Computed values

Formula, Symmetry, Functional, Energy gain of the FM state over the most stable alternative spin configuration [meV per magnetic atom]
Hf₇Ti₂CdSn₂, "P4/mmm, No. 123", DFT (r2SCAN), -25